Computed values

PBEsol (partly with r²SCAN force constants) + T-matrix and Boltzmann transport gives a Ga atom occupying a Si lattice site (Ga$_\text{Si}$) in zincblende GeSi (ordered model, charge -1, no free-carrier scattering) (remark: the same calculation in r2SCAN missed its lab check on dopants that give free carriers; the real, disordered material conducts heat much less well) a threshold defect concentration (10% decrease in lattice thermal conductivity κ$_{lat}$, 300 K) of 9.2e+18 cm^-3 and a threshold defect concentration (50% decrease in lattice thermal conductivity κ$_{lat}$, 300 K) of 1.8e+20 cm^-3. ωB97M-V/SMD//B3LYP-D4 gives the first transition state for H$_{2}$SO$_{4}$-assisted hydrolysis of the Si–N bond in the silicon nitride cluster model SiF$_{3}$-NHSiH$_{3}$ in aqueous solution (3 further explicit waters, etchant at 1 mol/L, its parts already together, associative path; at this point: Si-O forms) a Wiberg bond order (WBO) of the silicon–nitrogen bond to the leaving group of 0.84, a q$_{IAO}$(central Si) of 2.01 e, an intrinsic atomic orbital (IAO) charge of the departing nitrogen of -1.20 e and a Wiberg bond index (WBI) for the incipient Si–O bond of 0.21. ωB97M-V//ωB97X-D3(BJ) gives the gas-phase ion-pair formation e⁻ + Hf(SiCl3)Cl3 → HfCl3⁺ + SiCl3⁻ + e⁻ (remark: not checked against measurements) a thermodynamic energy threshold E$_{thr}$ at 0 K of 7.56 eV. LAK on r²SCAN geometries gives an O atom (bonded to 1 In and 2 Ga; 2.79 Å from the defect) at an O vacancy holding one H (charge -1; as H on metal; the missing O was bonded to 1 In and 2 Ga; nearest metals Ga at 1.6 Å, Ga at 2.2 Å, In at 2.5 Å, Ga at 2.7 Å and Ga at 3.5 Å) in amorphous oxide with a metal composition of In:Ga:Zn = 2:3:1 (remark: such values missed their lab check; a learned potential made the glass; it may ionize in a larger cell; metals trap two of the electrons, and in HSE06 such forms are almost never as stable as charge +1) a ¹⁷O quadrupolar coupling constant C_Q of 3.46 MHz. HSE06+rVV10 on r²SCAN+rVV10 geometries gives one Fe atom on a free-standing 1H-MoTe$_{2}$ sheet with an isolated Mo vacancy (where it lands, in a periodic sheet of 62 atoms) a highest occupied molecular orbital (HOMO) energy with respect to the vacuum on the atom's side of the sheet of -5.09 eV and a lowest unoccupied molecular orbital (LUMO) energy with respect to the vacuum on the atom's side of the sheet of -4.25 eV. r2SCAN predicts that wurtzite AlN doped with 41.7% Sc on the cation sites ((0001) film at +1% biaxial strain, one quasi-random Al28Sc20N48 cell, uniform polarization reversal through the layered hexagonal structure) (remark: the same calculation in r2SCAN+rVV10 missed its lab check; real films switch at far lower fields) has an ideal coercive field from the steepest point of the switching energy profile, forward of 14.6 MV/cm and an E$_{c}$,int from the path's maximum slope, backward direction of 14.8 MV/cm. r²SCAN + a Boltzmann size-effect model predicts that Cu2 Mg1 [Fd$\bar{3}$m] ((110) top surface, current along [1-10], single crystal with fully diffuse surfaces) (remark: not checked against measurements; its bulk resistivity comes from a calculation that missed its lab check) has a thin-film resistivity at 295 K and 5 nm thickness of 11.8 micro-ohm cm, a thin-film resistivity at 295 K and 10 nm thickness of 8.31 micro-ohm cm and a thin-film resistivity at 295 K and 20 nm thickness of 6.40 micro-ohm cm. r2SCAN gives a Ga atom (bonded to 4 O; 3.99 Å from the defect) at an O vacancy (charge 0; the missing O was bonded to 1 In and 2 Zn; nearest metals In at 1.8 Å, Zn at 1.8 Å, Zn at 2.2 Å, Zn at 2.8 Å and In at 3.4 Å) in amorphous In-Ga-Zn oxide (In:Ga:Zn = 1:1:2) (remark: not checked against measurements; a learned potential made the glass; with the core hole its sign may differ) an initial-state Ga 1s core-level binding energy shift relative to the Ga average in the defect-free film of 0.07 eV and an initial-state Ga 1s core-level binding energy shift relative to the same atom in the defect-free structure of 0.02 eV. DD-RSH-CAM gives substitutional Au (Au$_\text{C}$) in diamond (carbon) a closest gold–carbon distance, charge state +2 of 1.89 Å, a displacement of Au from the lattice site in charge state +2 of 0.07 Å, a closest gold–carbon distance, charge state +1 of 1.89 Å, a displacement of Au from the lattice site in charge state +1 of 0.05 Å, a closest gold–carbon distance, charge state 0 of 1.90 Å and a displacement of Au from the lattice site in charge state 0 of 0.00 Å. LAK + Boltzmann transport with a constant mean free path predicts that Y1 Zn3 [Pnma] (r2SCAN structure, axes b < a < c) (remark: not checked against measurements) has a transverse orbital magnetoresistance Δρ/ρ at Bλ = 100 T nm (averaged over three axes) of 2.3 %, a transverse orbital magnetoresistance Δρ/ρ at Bλ = 1000 T nm (averaged over three axes) of 51 %, an orbital Δρ$_{∥}$/ρ$_{0}$ averaged over three axes at Bℓ = 100 T·nm of 0.76 % and an orbital Δρ$_{∥}$/ρ$_{0}$ averaged over three axes at Bℓ = 1000 T·nm of 13 %. r2SCAN predicts that H in an interstitial position paired with a F atom occupying an O lattice site (H$_\text{i}$–F$_\text{O}$) in theta-aluminium oxide (charge 0, at a 3-fold site of O, C1 symmetry, local vibrational mode: the highest of 3, mainly a stretch of Al-H) (remark: rough, as the stretch pulls hard on its neighbours) has a harmonic vibrational frequency of 2005 cm⁻¹ and a harmonic frequency with the defect's H replaced by D of 1437 cm⁻¹. r²SCAN-D4//ωB97X-D3(BJ) predicts that an intermediate of the gas-phase silylation IrCp(CO)2 + SiH4 → Ir(SiH3)(CO)2 + CpH (singlet, whose only reacting bonds are the old Ir-C and the new Ir-Si) (remark: not checked against measurements) has a H$_{rel}$ (298 K, separated reactants as zero) of 3.6 kJ mol⁻¹. CCSD(T)//ωB97X-D3(BJ) gives the gas-phase dissociative ionization e⁻ + BFCl → BCl + F⁺ + 2 e⁻ (remark: not checked against measurements) a thermodynamic energy threshold E$_{thr}$ at 0 K of 22.57 eV. r²SCAN ΔSCF on r²SCAN+rVV10 geometries gives a C atom (in C6H18HfN3; bonded to 3 H and N; C-N 1.47 Å; one of 5 alike) of the adsorbed product of the step Hf(NMe2)4 → Hf(NMe2)3* + NMe2* on pristine Rh(111) (coverage 1.01 per nm²) (remark: not checked against measurements; the product may have lower forms) a work-function-corrected C 1s BE shift (adsorbate-free surface Φ added) relative to C bonded to 3 H and N in gas-phase TDMAHf of -0.47 eV, a ΔBE_initial(C 1s) vs. C bonded to 3 H and N in Hf(NMe2)4(g), with Φ of the adsorbate-free surface added of 1.91 eV and a final-state (screening) part of the C 1s shift (relative to C bonded to 3 H and N in gaseous Hf(NMe2)4, after adding the adsorbate-free surface's work function) of -2.38 eV. rev-vdW-DF2 predicts that Br in place of one Co atom 3.0 Å below the Co/Si-terminated CoSi(100) surface (remark: this method missed its lab check on pure metals; the clean slab may be magnetic; metastable, as a structure with a displaced host atom lies over 1 eV lower) has a substitutional defect formation energy E$_{f}$ (Br source: gaseous HBr − ½ H$_{2}$, Co sink: ferromagnetic solid Co) of 5.86 eV. ωB97M-V//ωB97X-D3(BJ) gives the gas-phase dissociation Y(SH) → Y + SH (remark: not checked against measurements; an atom's spin-orbit lowering may be too small) an energy required to break the bond at T = 0 K of 3.85 eV. PBE0-D3(BJ)//ωB97X-D3(BJ) predicts that the gas-phase dissociation IrCp(C2H4)(CO) → IrCp(CO) + C2H4 (remark: not checked against measurements; a ground state's spin is unsure) has an energy required to break the bond at T = 0 K of 2.71 eV. HSE06//r²SCAN+rVV10 gives initially bare wurtzite ZnO(10$\bar{1}$0) after O → 2 Br substitution of 6.0 O per nm² (1.34 nm² cell) a shift of the vacuum level from the unmodified surface, relative to the potential deep in the slab of 1.44 eV. scalar-relativistic r²SCAN gives a two-atom system of uncharged As and Ag in free space (lowest electronic state found) a highest occupied one-electron energy level at an internuclear separation of 0.8 Å of -6.87 eV, a highest occupied one-electron energy level at an internuclear separation of 0.9 Å of -6.11 eV, a highest occupied one-electron energy level at an internuclear separation of 1 Å of -5.27 eV, a highest occupied one-electron energy level at an internuclear separation of 1.1 Å of -4.96 eV, a highest occupied one-electron energy level at an internuclear separation of 1.2 Å of -5.25 eV and a highest occupied one-electron energy level at an internuclear separation of 1.3 Å of -5.43 eV. r2SCAN predicts that a Ga atom (bonded to 4 O at 1.83 to 1.92 Å) in amorphous oxide with a metal composition of In:Ga:Zn = 2:2:1 (defect-free, quenched sample 7) (remark: such values missed their lab check; a learned potential made the glass) has a C_Q (e²qQ/h) of ⁷¹Ga of 25.6 MHz and an EFG asymmetry parameter η of 0.53. rev-vdW-DF2 predicts that BH* → B* + H* on O-precovered Mo(110) (8.0 O/nm²) (1.12 nm² cell) (remark: the barrier may be too high, as the path starts above the reactants' lowest state) has a stretched B-H bond length in the TS geometry (bond breaking) of 1.73 Å, an absolute value of the transition-state imaginary frequency, frozen slab of 660 cm⁻¹, a Q$_{ads}$^TS (Bader, net) of -1.00 e and a ΔZPE‡ (forward) of -0.05 eV. r2SCAN predicts that Ta at the coincidence interface of Ir(111) with Ti-terminated TiN(111) (one solute atom per 1.02 nm², matched at 16:13 surface cells, rotated by 13.9°, TiN strained by 0.8% and 0.8%) (remark: this method missed its lab check; an idealized interface, with no sites tried inside the TiN; the conductor would break within itself first) has a change in ideal work of separation per segregant atom, Rice-Wang thermodynamic model, segregant on the TiN fracture surface (negative if embrittling) of 4.31 eV and a change in work of separation per unit area, solute on the TiN fracture surface of 0.67 J/m2. LAK on r²SCAN geometries gives an O atom (neighbours Ga at 1.88 Å (which has 4 O), Zn at 1.93 Å (4 O), Zn at 1.95 Å (4 O), In at 2.63 Å (4 O); 3.05 Å from the defect) at an O vacancy (charge +1; the missing O was bonded to 1 In and 2 Zn; nearest metals In at 2.0 Å, Zn at 2.5 Å, Zn at 2.9 Å, Zn at 2.9 Å and Zn at 3.0 Å) in amorphous oxide with a metal composition of In:Ga:Zn = 1:3:6 (remark: not checked against measurements; a learned potential made the glass; it may ionize in a larger cell; this form is never the stable one in HSE06) an isotropic hyperfine interaction constant of the ¹⁷O nucleus of -69.2 MHz, a smallest-magnitude principal value of the ¹⁷O hyperfine tensor of -61.7 MHz, an intermediate-magnitude ¹⁷O A-tensor principal component of -62.0 MHz and a largest-magnitude principal value of the ¹⁷O hyperfine tensor of -83.8 MHz. LAK with a full core hole on r²SCAN geometries gives a hydroxyl's O at interstitial H (charge +1) in indium zinc oxide (amorphous, 1 In per 1 Zn) (remark: such values missed their lab check; a learned potential made the glass; some sites aren't minima in HSE06; most sites include a lasting rearrangement of the glass) a mean E$_{onset}$ at the O K edge (3 sites bonded to 1 In + 2 Zn, threshold 0.25 Mb, broadening 1 eV, calibrated to expt. ZnO peak) of 533.57 eV, a site-averaged O K-edge XANES onset energy (3 sites with 3 Zn nearest neighbors, 0.25 Mb cross-section criterion, 1 eV broadening, energy scale aligned with the measured ZnO peak) of 533.40 eV, a 15-site mean of the normalised first moment M$_{1}$/M$_{0}$ of the O K-edge XAS (528–548 eV integration window, 1 eV broadening, calibrated against the measured ZnO peak) of 539.32 eV, a centre of gravity of the oxygen K-edge X-ray absorption from 528 to 548 eV, with 1 eV broadening and the energy scale set by the measured ZnO peak, smallest of 15 site values of 538.74 eV, an O K-edge XANES centroid energy (max. of 15 sites, range 528–548 eV, broadening 1 eV, calibrated to the expt. ZnO peak) of 539.71 eV and a 1σ width of the distribution of O K-edge spectral centroids over 15 absorbing sites of 0.26 eV.